fluorine loss from adsorbed MoF4 (MoF4* → MoF3* + F*) on the Mo/Si-terminated (110) slab of tetragonal MoSi2 / harmonic transition-state theory on r2SCAN+rVV10//rev-vdW-DF2 (remark: the same calculation in rev-vdW-DF2 missed its lab check on barriers) / base-10 logarithm of the forward reaction rate constant in s⁻¹ at 200 °C 5.1 / base-10 logarithm of the forward reaction rate constant in s⁻¹ at 300 °C 6.5 / base-10 logarithm of the forward reaction rate constant in s⁻¹ at 400 °C 7.4 / log10 of the backward rate constant in site⁻¹ s⁻¹ at 300 °C and unit coverages 5.8
hydroxylated (101) surface of α-cristobalite SiO2, 4.9 OH nm⁻², all single silanols, reaction O-H* + Ru(EtCp)(dmpd) → O-Ru(EtCp)* + Hdmpd (first ligand exchange; dmpd = 2,4-dimethylpentadienyl), 1.63 nm² cell / transition-state theory on rev-vdW-DF2//r2SCAN+rVV10 (remark: r2SCAN+rVV10 missed its lab check on barriers; the products lie above the transition state) / log10(k/s⁻¹) from the adsorbed state at 100 °C -1.4 / log10(k/s⁻¹) from the adsorbed state at 200 °C 1.7 / log10(k/s⁻¹) from the adsorbed state at 300 °C 3.7 / log10(k/s⁻¹) from the adsorbed state at 400 °C 5.1
clean (100) facet of TiN, ordered monolayer of the carboxylic acid C3H6O2 (R-COOH → RCOO* + ½ H2, R = ethyl), 4.48 molecules per nm², 2 per cell / rev-vdW-DF2 / average number of bonds formed with the substrate 2 per molecule / avg. bond length, adsorbate O to substrate Ti 2.07 Å
Mo(110), with half a layer of O in threefold hollows (2×1), after adsorbing 10.7 F per nm², reaction HF(g) → F(surface) + 1/2 H2(g), 1.12 nm² cell / rev-vdW-DF2//r2SCAN+rVV10 (remark: r2SCAN+rVV10 missed its lab check; a rebuilt layer, which a real surface needn't reach) / mean differential reaction energy over the range from zero to this coverage -0.71 eV
polar orthorhombic (Pca21) HfO2 with Sr on 3.12% of the cation sites and compensating vacancies on 1.56% of the O sites, (111) film at +2% biaxial strain, one quasi-random Hf31SrO63 cell / r2SCAN+rVV10 / mass density 10.079 g/cm^3 / effective polar phonon wavenumber 283 1/cm
gaseous IrMe(CO), name: carbonyl(methyl)iridium / B2GP-PLYP-D3(BJ)//ωB97X-D3(BJ) (remark: not checked against measurements; includes a large, rough spin-orbit shift) / adiabatic electron affinity (AEA) 2.14 eV
AlN(0001) with 0.75 ML NH2 + 0.25 ML NH3 on the surface Al atoms, reaction Mo(PhEt)2 → Mo(PhEt)* + PhEt (Mo(PhEt)2 = bis(ethylbenzene)molybdenum), 1.00 nm² cell, gas at 10 Pa / transition-state theory on r2SCAN+rVV10 (remark: this method missed its lab check on sticking probabilities; a lower path may exist; a structure isn't fully relaxed; from a constrained structure, not a true saddle; the polar slab has an unscreened field; with estimated vibrations) / log10 of the reactive sticking probability at 250 °C -13.3
Ru(0001), with a quarter layer of O in hcp hollows (2×2), C atom (bonded to 3 H and Ga; C-Ga 2.03 Å) of intact adsorbed GaMe3, coverage 0.99 per nm² / RPBE ΔSCF on r2SCAN+rVV10 geometries (remark: not checked against measurements; at best metastable, as a reacted form is lower) / C 1s core-level shift relative to C bonded to 3 H and Ga in gas-phase GaMe3, with the work function of the adsorbate-free surface added -1.69 eV
gaseous TaO2(OH), name: hydroxodioxotantalum / ωB97M-V//ωB97X-D3(BJ) / cation energy change on optimisation from the neutral molecule's geometry -0.42 eV / change in anion energy upon geometry optimization from the neutral structure -0.13 eV
the gas-phase reaction BiMe → Bi + Me / a collision-limit estimate on CCSD(T)//PBE0-D3(BJ) (remark: not checked against measurements) / log10 of the upper limit to the high-pressure-limit rate constant (s⁻¹) at 200 °C -2.1 / log10 of the upper limit to the high-pressure-limit rate constant (s⁻¹) at 300 °C 1.0 / log10 of the upper limit to the high-pressure-limit rate constant (s⁻¹) at 400 °C 3.2
gas-phase reaction Mg(NHMe)2 → Mg(NHMe) + NHMe / a collision-limit estimate on r2SCAN-D4//PBE0-D3(BJ) (remark: not checked against measurements) / log10 of the upper limit to the high-pressure-limit rate constant (s⁻¹) at 200 °C -12.2 / log10 of the upper limit to the high-pressure-limit rate constant (s⁻¹) at 300 °C -6.8 / log10 of the upper limit to the high-pressure-limit rate constant (s⁻¹) at 400 °C -3.0
amorphous SiO2 with one OH group to six Si (modelled as Si36O75H6), one N2 molecule, at one cell's bottleneck, in a ring of 10 Si and 10 O atoms, centred 2.31 Å from the nearest atom of the undisturbed glass, closest contact N to O 2.62 Å / r2SCAN on r2SCAN+rVV10 geometries (remark: not checked against measurements; the glass is a bond-switching model; the top is approximate, as no saddle converged) / permeation activation energy EP (maximum along the most favorable pathway through the glass, measured from the free gas) 0.62 eV / diffusion barrier (highest point on the lowest-barrier path through the glass, relative to the lowest-energy site) 0.71 eV
single Au adatom on Au(111) at −1.5% biaxial strain / transition-state theory on PBEsol with r2SCAN+rVV10's prefactor (remark: not checked against measurements) / hop frequency per pathway in the easiest direction at 25 °C 1.4e+10 s⁻¹ / hop frequency per pathway in the easiest direction at 100 °C 3.4e+10 s⁻¹
TiO2(101) (anatase, clean surface), ordered monolayer of the thiol C18H38S (R-SH → RS* + H*, R = octadecyl, H* on a surface anion) / r2SCAN+rVV10 on rev-vdW-DF2 geometries (remark: not checked against measurements; a small difference, which magnifies errors; at one density or more, not every molecule is bonded to the surface; at one density or more, protons moved, so the layer isn't quite the equation's product) / incremental reaction energy per added molecule (3.45 → 5.17 nm⁻², negative if exothermic) -2.0 eV
gas-phase reaction Ta(OH) → Ta + OH / a collision-limit estimate on PBE0-D3(BJ) (remark: not checked against measurements; spin-orbit coupling is treated only roughly) / log10 of the upper limit to the high-pressure-limit rate constant (s⁻¹) at 200 °C -33.9 / log10 of the upper limit to the high-pressure-limit rate constant (s⁻¹) at 300 °C -25.2 / log10 of the upper limit to the high-pressure-limit rate constant (s⁻¹) at 400 °C -19.1
Al(CH3)3F(ads) on RhAl(110) with Al/Rh termination / optB88-vdW//rev-vdW-DF2 (remark: the same calculation in rev-vdW-DF2 missed its lab check; some starts fell apart, so it may be short-lived) / E_form using solid Al and CH4, HF and H2 gases as references -0.74 eV
vapor-phase conversion of ReF6 and Si2H6 into ReHF5 and SiH3SiH2F by exchange of ligands / ωB97M-V//ωB97X-D3(BJ) (remark: not checked against measurements; strong spin-orbit coupling is left out) / enthalpy change of the reaction at 298 K -34.3 kJ mol⁻¹ / Gibbs free energy of reaction at 100 °C and 1 bar -48.8 kJ mol⁻¹ / Gibbs free energy of reaction at 200 °C and 1 bar -52.4 kJ mol⁻¹ / Gibbs free energy of reaction at 300 °C and 1 bar -56.0 kJ mol⁻¹ / Gibbs free energy of reaction at 400 °C and 1 bar -59.5 kJ mol⁻¹
aqueous-phase Si–Cl cleavage through NH3 attack on a Si(SiH3)3–Cl cluster representing silicon after halogen etching, 3 further explicit waters, etchant at 1 mol/L, associative path / DLPNO-CCSD(T)/CBS//B3LYP-D4 plus ωB97M-V/SMD solvation (remark: this method missed its lab check; the change with temperature is unreliable; rough, as its top isn't a saddle) / log10 of the Eyring rate constant per bond (s⁻¹) at 80 °C and 1 M etchant 3.2
orthorhombic MoN (Pnma), vacancy-mediated migration of silicon, on Mo's site, paired with a vacancy of Mo, axes b < c < a, rich limits set by the pure elements or spontaneous vacancies, ignoring other compounds / RPBE on r2SCAN geometries (remark: the same calculation in r2SCAN missed its lab check; the perfect host can distort, which makes this less sure; a structure wasn't relaxed in its final electronic state; may not be converged with the cell's size; diffusion in real samples may be far faster) / activation energy of diffusion with equilibrium vacancies, Mo-rich 2.40 eV / activation energy of diffusion with equilibrium vacancies, N-rich 1.96 eV
HN(CH3)2 on (131)-oriented C54 TiSi2 with a mixed Si/Ti terminating layer (crystal axes chosen so that a < b < c) / optB88-vdW//rev-vdW-DF2 (remark: the same calculation in rev-vdW-DF2 missed its lab check) / Ead (negative = bound) -1.75 eV / E_f [CH4(g)/NH3(g)/H2(g) reference] 0.13 eV
the L12 Al3Sc(111) / one sheet of graphene / L12 Al3Sc(111) junction, listed from the bottom up, matched at 3:16:3 surface cells, strained by up to 0.9%, each crystal's close-packed rows turned from the last one's by 30° then 30°, the two leads aligned, taking the sheet's zigzag rows / LAK + Landauer transport (remark: the same calculation in r2SCAN missed its lab check on sharp joins of pure metals; an idealized interface) / resistance–area product (RA) 39.4 fΩ m² / mean electron reflection probability 95.6 % / Landauer G/A 0.02428 ×10¹⁵ S/m²
In-Ga-Zn oxide (amorphous, 2:1:3 metal atomic ratio), In atom (neighbours O at 2.05, 2.06, 2.11, 2.23 and 2.63 Å; nearest metal In at 3.30 Å; 7.67 Å from the defect) at an O vacancy holding one H (charge 0; as H on metal; the missing O was bonded to 3 In and 1 Zn; nearest metals In at 2.0 Å, In at 2.1 Å, Zn at 2.4 Å, Zn at 3.2 Å and Zn at 3.2 Å) / HSE06 on r2SCAN geometries (remark: not checked against measurements; a learned potential made the glass; it may ionize in a larger cell; this method's Ga and In couplings were 30 to 70% too small in two measured radicals; the isotropic part lacks core polarization; this form is never the stable one in HSE06) / a_iso(¹¹⁵In) 68.0 MHz / principal ¹¹⁵In hyperfine coupling constant of least magnitude 67.0 MHz / ¹¹⁵In hyperfine interaction along the principal axis of second-strongest coupling 67.0 MHz / largest-magnitude principal value of the ¹¹⁵In hyperfine tensor 69.0 MHz
interstitial B at the coincidence interface of NiAl(110) with O-terminated α-quartz SiO2(0001), one solute atom per 1.74 nm², matched at 15:8 surface cells, rotated by 30°, SiO2 strained by 2.9% and 0.8% / PBEsol (remark: the same calculation in r2SCAN missed its lab check; an idealized interface, with no sites tried inside the SiO2; the partner has distorted; the fracture surfaces are metastable; the conductor would break within itself first; the bare oxygen-rich face may have a lower form) / Rice-Wang change in work of separation per solute atom, solute on the NiAl fracture surface (negative if embrittling) 0.04 eV
SrTiO3–SrHfO3 perovskite superlattice with (111) orientation, 2 and 2 cation planes in turn, stress-free, space group Pc, pseudocubic axes a ≤ b ≤ c / PBEsol on r2SCAN+rVV10 geometries (remark: this method missed its lab check) / electronic dielectric constant along a 5.25 / ε∞ along b 5.27 / high-frequency dielectric constant along c 5.27
gas-phase ion-pair formation e⁻ + SiH2Ph → SiHPh⁺ + H⁻ + e⁻ / B2GP-PLYP-D3(BJ)//ωB97X-D3(BJ) (remark: not checked against measurements) / thermochemical threshold at 0 K 9.98 eV
cubic Al3Sc (Pm-3m), jump of one matrix aluminum atom into an adjacent vacant aluminum site, 2.89 Å jump with fractional vector 0.5, 0.5, 0 / PBEsol (remark: not checked against measurements) / energy barrier Eb 0.98 eV
CH3F on Cu(111) / rev-vdW-DF2 / C–H bond length in the adsorbate 1.10 Å / C–F bond length in the adsorbate 1.41 Å
wurtzite Al0.67Sc0.33N containing 8.33 at.% lanthanum relative to total cations, stress-free, one quasi-random Al28Sc16La4N48 cell, lowest unconstrained path found for polarization reversal in 48 formula units / PBEsol (remark: not checked against measurements) / switching barrier Eb 55.5 meV per formula unit
freestanding (111)-oriented film of cubic ZrO2 (P-43m, 4 cation layers thick), bare, held to its symmetry / r2SCAN+rVV10 (remark: not checked against measurements; keeps its phase only while its symmetry is held; the k-mesh can miss a band edge) / EA (bulk band edge, higher-vacuum-level surface) 3.02 eV / electron affinity χ of the lower-E_vac face, referenced to the bulk conduction band minimum 2.95 eV
zero-bias MIM junction of FE Hf0.5Zr0.5O2(111) (Pca2_1) with Ru(0001) on both sides, 6 cation planes thick, ordered alloy, hcp Ru strained to fit the film, abrupt single-domain model, polarization counted from cubic fluorite, with W in place of all the outermost cations and 1 O added for each outermost cation at its top interface, polarized toward the top interface, planes counted from the interface that the polarization points away from / r2SCAN+rVV10 (remark: not checked against measurements; the film became distorted at an interface) / average cation Bader charge in cation layer 1 2.56 e / average cation Bader charge in cation layer 2 2.67 e / average cation Bader charge in cation layer 3 2.67 e / average cation Bader charge in cation layer 4 2.67 e / average cation Bader charge in cation layer 5 2.67 e / average cation Bader charge in cation layer 6 2.50 e
InGaZnO4:Sn (R3m, 25% substitution on the Ga site, [Sn] = 3.1×10²¹ cm⁻³), crystal with Ga and Zn in separate layers, periodic array of neutral dopants, at the undoped r2SCAN lattice, no spin-orbit coupling / TASK on r2SCAN geometries (remark: the same calculation in HSE06 missed its lab check) / electron optical mass parallel to c for the rigid-band host at equal carrier concentration 1.07 m_0 / optical effective mass normal to c of the undoped host at the same electron density in the rigid-band approximation 0.549 m_0
cubic RuAl (Pm-3m), under a constant hydrostatic pressure of 8 GPa, in tension along [111], other stresses relaxed, stress and strain counted from the hydrostatic state / r²SCAN (remark: run without spin, though a magnetic state lies lower at the highest stress; past the first instability in r2SCAN) / σ_true (tension, ε = 30%) 27.9 GPa